Calculated properties

## Ca8Co (Fm-3m)
HISS results
calculated band gap: 0.00 eV

## CaLaAuGa (P4_2/mmc)
r2SCAN results
density of states within about 0.4 eV of the Fermi level: 0.602 states/eV per atom

## KRbSe2O8F2 (P1), -3% biaxial strain in the (010) plane
PBEsol+D3(BJ) results
calculated band gap: 2.90 eV

## PtAu2AgIn2 (R3m), at 3 GPa
r2SCAN+SOC results
calculated band gap: 0.00 eV

## SmMn2Sn2 (I4/mmm)
SCAN+rVV10 results
remark: doubtful: it includes the strain energy of another functional's geometry
energy of formation: -0.41 eV/atom

## NiZnCl6 (R-3)
SevenNet-0 (machine-learned potential) results
bulk modulus: 24 GPa

## NaBeAs (P6_3/mmc)
r2SCAN results
lowest optical phonon at the zone centre (negative if imaginary): 68.29 cm⁻¹
mean electronic relative permittivity: 7.073
long-wavelength refractive index (mean over directions): 2.659

## CrCu7 (Fm-3m)
r2SCAN+rVV10 results
net moment: 0.53 μB/atom

## Ca2RuAg3O6 (C2/m)
PBEsol results
volume: 14.6 Å³/atom

## Hf2VIn (P4/mmm)
r2SCAN+rVV10 results
calculated band gap: 0.00 eV

## RbNiO6I (P312), at 4.5 GPa
r2SCAN results
onset of strong absorption (10 per μm): 2.034 eV
reflectance at 589 nm: 28.32 %
refractive index at 589 nm: 3.123
extinction coefficient at 589 nm: 0.654
refractive index at 193 nm: 1.331
extinction coefficient at 193 nm: 0.659

## Ge2TeS3 (C2)
AM05 results
mean electron mass: 0.80 m_e

## BaSrMg5Cd5 (Pmmm)
AM05 results
remark: doubtful: it includes the strain energy of another functional's geometry
energy of formation: -0.21 eV/atom

## C12H14Ru (P2_12_12_1)
PET-OMAD-S+D3(BJ) (machine-learned potential) results
remark: without LO-TO splitting
top optical phonon: 3114 cm-1

## InGaO3 (Cmc2_1), -1% biaxial strain in the (010) plane
LAK results
hole mass (harmonic mean over directions): 1.656 m_e

## CsRbPtH4 (I-4m2), -1% uniaxial strain along [100]
optB88-vdW results
energy relative to the unstrained cell: 0.062 meV/atom
uniaxial stress, positive in tension: -0.092 GPa

## cadmium silicon phosphide chalcopyrite
PET-MAD-S 1.6 (machine-learned potential) results
energy of formation: -0.28 eV/atom
expt.: formation enthalpy = -108.8 kJ/mol, or -0.2819 eV/atom

## Eu2Pt (Fm-3m)
HSE06 results
remark: doubtful: it includes the strain energy of another functional's geometry
energy of formation: -0.72 eV/atom

## NiAuAgSn2 (P3m1)
HSE06 results
calculated band gap: 0.00 eV

## NbW2MoSe8 (Imm2)
rev-vdW-DF2 results
density of states within about 0.4 eV of the Fermi level: 0.360 states/eV per atom

## BaSr2Ag4 (Immm)
PBEsol results
density of states within about 0.2 eV of the Fermi level: 0.485 states/eV per atom

## MgSnO3 (P4/mbm)
HSE06 results
onset of strong absorption (10 per μm): 4.992 eV
reflectance at 589 nm: 9.336 %
refractive index at 589 nm: 1.880
extinction coefficient at 589 nm: 0.000
refractive index at 193 nm: 2.089
extinction coefficient at 193 nm: 0.365

## A7 phosphorus, +1% uniaxial strain along [1-100]
r2SCAN+D3(BJ) results
density of states within about 0.2 eV of the Fermi level: 0.141 states/eV per atom
energy relative to the unstrained cell: 0.553 meV/atom
uniaxial stress, positive in tension: 1.287 GPa

## SrMgGa4 (P-6m2)
vdW-DF-cx results
density of states within about 0.2 eV of the Fermi level: 0.267 states/eV per atom